[DFT-r2SCAN] K2CdSnS4 (C2): bulk modulus = 24 GPa
[G0W0 with spin-orbit coupling] KBa4Sb3O (I4/mcm): calculated bandgap = 1.99 eV
[DFT-PBEsol] LaIr2In6Ga3 (P6/mmm): theoretical density = 9.29 g/cm^3, DOS at the Fermi level = 0.34 per eV per atom
[G0W0 from HSE06] CaMn2Sb2 (P-3m1), start: HSE06: E_g (G0W0/HSE06) = 1.21 eV, spin-conserving E_g^dir (G0W0/HSE06) = 2.24 eV, exchange splitting of the conduction band minimum from G0W0 on top of HSE06 = 0.00 eV, energy separation between spin-up and spin-down valence band maxima from one-shot GW on HSE06 = 0.00 eV
[DFT-r2SCAN] Y2Ge2O7 (Cmc21), no spin: E_form = -2.73 eV/atom
[DFT-r2SCAN] Ba2HfTiO6 (P4mm): theoretical density = 7.19 g/cm^3, energy relative to the most stable decomposition products = 2 meV per atom, cohesive energy = 6.75 eV/atom
[DFT-HSE06] double perovskite Ba2ZnMoO6: calculated minimum direct band gap = 3.79 eV, theoretical density = 6.65 g/cm^3, energy relative to the most stable decomposition products = 13 meV per atom
[DFT-r2SCAN] PbCl2-type SnCl2: electronic dielectric constant = 4.73